First-principles data

monoclinic LiAg3Ge2O6 [P2_1] by PBEsol → calculated E_gap 0.3 eV
rhombohedral CdHfN2 [R-3m] by PBEsol (remark: without LO-TO splitting) → ω_max(Γ) 597 cm-1
monoclinic Bi2Ti4O11 (bismuth tetratitanate) [C2/m], uniaxial [010] strain of +1% by HSE06 (remark: without LO-TO splitting) → ω_max(Γ) 917 cm-1
tetragonal SrTi2Ir3 [P4/mmm] by HSE06 → average DOS within approximately ±0.2 eV of the Fermi level 0.480 states/eV per atom, G_VRH 74.62 GPa, Young's modulus E in the Hill approximation 192.7 GPa, second-order elastic constant C11 269.4 GPa, second-order elastic constant C12 79.83 GPa, second-order elastic constant C13 99.30 GPa
trigonal Cd3ZnS3Te [P3m1] by PET-OMAD-S (machine-learned potential) → lowest zone-centre optic mode frequency (negative when imaginary) 26.15 cm-1
Pb2Ge3SeTe4 [Imm2] by HSE06 → calculated minimum direct band gap 0.922 eV, harmonic average of the effective mass of holes over crystal directions 0.228 m_0
hexagonal Ba3BPO3 [P6_3/mmc] by PBEsol (remark: without LO-TO splitting) → ω_max(Γ) 1190 cm-1
Hf3Al2B4 [R32], -0.8% uniaxial strain along [1-100] by PET-OMAD-S (machine-learned potential) → lowest zone-centre optic mode frequency (negative when imaginary) 110.0 cm-1
hexagonal HfAgGe [P-6m2] by rev-vdW-DF2 → calculated E_gap 0.0 eV
monoclinic ordered In2Se2.5S0.5 [Pm], lattice parameters set to Sc4Se5S values by HSE06 → average nearest-neighbor distance 2.630 Å, avg. NN distance at the In site (6 neighbors) 2.740 Å
monoclinic Mg2SnHg3Se3Te3 [Cm] by r2SCAN → lowest zone-centre optic mode frequency (negative when imaginary) 23.71 cm-1
orthorhombic AuInPd2 [Pmm2] by PET-OMAD-S (machine-learned potential) → K0 149 GPa
monoclinic Mg4TaPN6 [Cm] by HSE06 (remark: doubtful: it includes the strain energy of another functional's geometry) → formation energy from the elements -1.0 eV per atom
tetragonal Ag2AlGaS4 [I-4] by PBEsol → calculated E_gap 1.4 eV
rhombohedral Ca2Pd3Si [R-3m], (11-20) in-plane biaxial strain of +2% by optB88-vdW → mean atomic volume 19 Å³ per atom
orthorhombic CaLa2CuAl3Ge2 [Amm2] by PBEsol → Debye characteristic temperature from elastic data 343.2 K
rhombohedral HgGa4Sb4S [R3m] by r2SCAN → G_VRH 30.79 GPa, Young's modulus E in the Hill approximation 77.42 GPa, second-order elastic constant C11 98.64 GPa, second-order elastic constant C12 31.08 GPa, second-order elastic constant C13 27.19 GPa, second-order elastic constant C33 110.7 GPa
orthorhombic Sn2Ge5C [Cmm2], (100) in-plane biaxial strain of +0.8% by SOGGA → average DOS within approximately ±0.2 eV of the Fermi level 0.170 states/eV per atom, E_strained − E_unstrained 1.137 meV/atom, average in-plane normal stress (+ tensile, − compressive) 0.946 GPa
Ti2Pb [Cmcm] by PET-MAD-S 1.6 (machine-learned potential) (remark: doubtful: it relaxed to a cell whose proportions differ from the given one's by over 8%; without LO-TO splitting) → ω_max(Γ) 248 cm-1
tetragonal ordered AlP0.4As0.6 [I-4m2], (110) in-plane biaxial strain of -1% by PET-MAD-S 1.6 (machine-learned potential) → E_strained − E_unstrained 1.521 meV/atom, average in-plane normal stress (+ tensile, − compressive) -1.141 GPa
tetragonal LiO (lithium peroxide) [P4_2/mnm], uniaxial [100] strain of -1.6% by AM05 → lowest zone-centre optic mode frequency (negative when imaginary) 109.1 cm-1
rhombohedral Au3AgZn4 [R-3m], at p = 20 GPa by AM05 → average DOS within approximately ±0.2 eV of the Fermi level 0.217 states/eV per atom
zinc-blende Si0.5Ge0.5 [F-43m], under uniaxial strain of +2.25% in the [110] direction, other dimensions fixed by mBEEF → calculated minimum direct band gap 2.000 eV
rhombohedral ordered Ge2.5Sn0.5N4 [R-3m] by PET-MAD-S 1.6 (machine-learned potential) → lowest zone-centre optic mode frequency (negative when imaginary) 126.9 cm-1, lattice thermal conductivity at 300 K, averaged over x, y and z 30.30 W/(m·K), in-plane (⊥ c) lattice thermal conductivity at 300 K 27.94 W/(m·K), c-axis component of the lattice thermal conductivity tensor at 300 K 35.03 W/(m·K), average lattice thermal conductivity of the isotopically pure crystal at 300 K 32.55 W/(m·K)